Simulation summary

We ran r2SCAN with HSE06 band edges on Li at the Sr position in Sr2MgWO6 (I4/m) and found that its number of unpaired electrons (q = +2) is 1, its number of unpaired electrons (q = +1) is 0.00, its number of unpaired electrons (q = 0) is 1 and its number of unpaired electrons (q = -1) is 0.00.
We ran r2SCAN with HSE06 band edges on an Y vacancy in Y2(CN2)3 (C2/m) (remark: further charges may be stable) and found that its number of unpaired electrons (q = -1) is 0.00, its number of unpaired electrons (q = -2) is 1 and its number of unpaired electrons (q = -3) is 0.00.
We ran r2SCAN with HSE06 band edges on Zr at the Bi position in Bi2Pt2O7 pyrochlore (remark: further charges may be stable) and found that its number of unpaired electrons (q = +1) is 0.00 and its number of unpaired electrons (q = 0) is 1.
We ran r2SCAN with HSE06 band edges on O vacancy in BaSrZn2O2Se2 (P3m1) (site 1c at 2/3 1/3 0.45) (remark: further charges may be stable) and found that its number of unpaired electrons (q = +2) is 0.00, its number of unpaired electrons (q = +1) is 1 and its number of unpaired electrons (q = 0) is 0.00.